{"compound": "Im-3m Ta(110) on C2/c PrNbO4(010)", "method": "r²SCAN+rVV10", "remark": "this method failed a lab check: work of separation", "work of separation [J/m²]": 1.66}
{"compound": "orthorhombic PtSi (100) on top of cubic TaN (100)", "method": "r²SCAN+rVV10", "work of separation [J/m²]": 2.72, "shortest distance across [Å]": 1.87, "contact potential [eV]": 1.99}
{"compound": "orthorhombic Ca2SiO4 (010) on top of cubic HfO2 (110)", "method": "r²SCAN+rVV10", "work of separation [J/m²]": 1.93, "shortest distance across [Å]": 2.01, "interface dipole [eV]": -0.73}
{"compound": "tetragonal MoO2 (101) on top of fcc Au (111)", "method": "r²SCAN+rVV10", "work of separation [J/m²]": 1.29, "shortest distance across [Å]": 2.59}
{"compound": "film of Ca (111) on TiO2-terminated SrTiO3 (001) (cubic perovskite type)", "method": "r²SCAN+rVV10", "remark": "this method failed its lab check", "work of separation [J/m²]": 2.71, "work of adhesion (at most twice the metal's surface energy) [J/m²]": 1.12, "contact angle [degrees]": 0}
{"compound": "film of Ni (111) on ScPO4 (100) (zircon type)", "method": "r²SCAN+rVV10", "remark": "this method failed a lab check: a work of adhesion's change between two substrates", "work of separation [J/m²]": 0.86, "work of adhesion (at most twice the metal's surface energy) [J/m²]": 0.86, "contact angle [degrees]": 131}
{"compound": "P-3m1 Sb2Te(0001) on F-43m AlP(110)", "method": "r²SCAN+rVV10", "remark": "this method failed a lab check: work of separation", "work of separation [J/m²]": 0.46}
{"compound": "InSe (0001) [P63/mmc] on top of rhombohedral Ba2PCl (0001)", "method": "r²SCAN+rVV10", "work of separation [J/m²]": 0.15, "shortest distance across [Å]": 3.15, "interface dipole [eV]": 0.29}
{"compound": "cubic SrMg (110) on top of orthorhombic ScAlN2 (010) [wurtzite (10-10)]", "method": "r²SCAN+rVV10", "remark": "this method failed a lab check: work of separation", "work of separation [J/m²]": 1.44}
{"compound": "hexagonal Pt2B (0001) on top of hexagonal PtSb (10-11)", "method": "r²SCAN+rVV10", "work of separation [J/m²]": 2.78, "shortest distance across [Å]": 2.57, "contact potential [eV]": 0.37}
{"compound": "tetragonal AlInAs2 (100) [zincblende (110)] on top of cubic Rb2SnCl6 (110)", "method": "r²SCAN+rVV10", "work of separation [J/m²]": 0.73, "shortest distance across [Å]": 2.19, "interface dipole [eV]": 0.95}
{"compound": "Pnma PdSi(011) on P-6m2 WC(10-10)", "method": "r²SCAN+rVV10", "work of separation [J/m²]": 2.65, "shortest distance across [Å]": 1.83, "contact potential [eV]": -0.70}
{"compound": "Pm-3m RuAl(110) on P63/mmc BaAgSb(11-20)", "method": "r²SCAN+rVV10", "remark": "this method failed a lab check: work of separation", "work of separation [J/m²]": 2.00}
{"compound": "film of Ag (001) on KBr (110) (rock salt type)", "method": "r²SCAN+rVV10", "remark": "this method failed a lab check: a work of adhesion's change between two substrates", "work of separation [J/m²]": 0.43, "work of adhesion (at most twice the metal's surface energy) [J/m²]": 0.43, "contact angle [degrees]": 132}
{"compound": "Pnma SrZrO3(001) on F-43m InAs(110)", "method": "r²SCAN+rVV10", "work of separation [J/m²]": 1.20, "shortest distance across [Å]": 2.18, "interface dipole [eV]": -1.64}
{"compound": "CrB-type TaB (111) on top of trigonal CaMg2Bi2 (10-11)", "method": "r²SCAN+rVV10", "remark": "this method failed a lab check: work of separation", "work of separation [J/m²]": 1.65}